Calculated properties

crystal; system; theory; remark; log10 of the rate constant of the reaction from the adsorbed state in s⁻¹ (250 °C)
SiOCH, modeled as methylated amorphous SiO2 with 2.8 Si-CH3 and 1.4 OH per nm²; "reaction [C5H9O2]* + Ru(tmm)(CO)3 → [C5H9O2]Ru(tmm)(CO)2* + CO (Ru(tmm)(CO)3 = tricarbonyl(trimethylenemethane)ruthenium) at a full inhibitor layer of pivalic acid (bound by tBuCOOH + OH* → C5H9O2* + H2O; 0.7 per nm²), 1.45 nm² cell, gas at 10 Pa"; transition-state theory on ωB97M-V//r2SCAN+rVV10; "not checked against measurements; an unconfirmed saddle; one patch of a glass that a learned potential made; the slab may have a lower form; with estimated vibrations"; -5.0